Simulation summary

rev-vdW-DF2 predicts that *Co(CO)4 decomposition to *Co(CO)3 + *CO over the Si-terminated (111) facet of CoSi2 already covered by 5.4 Co adatoms per nm² (slab area 1.12 × 10⁻¹⁴ cm² per cell) (remark: this method missed its lab check on clean surfaces' barriers; the program warned about an electronic state; no saddle, as the path falls straight to the products) has an energy of the highest point on the proposed path relative to the gas-phase reactant of -3.34 eV.
rev-vdW-DF2 gives the surface step Si3H8* → SiH3SiH2* + SiH3* on Si-terminated tetragonal WSi2(112) with a preadsorbed CO coverage of 9.6 nm⁻² (slab area 1.24 × 10⁻¹⁴ cm² per cell) (remark: this method missed its lab check on clean surfaces' barriers; the layer has a lower arrangement that the search missed; the surface itself rearranges; counts from the reactant's rearranged layer; the search may have missed a lower arrangement of the layer; may include a further rebuilding of the surface; the layer is metastable; a lower path may have been missed; no saddle, and the path may rise further) an energy of the highest point on the proposed path relative to the gas-phase reactant of 2.37 eV.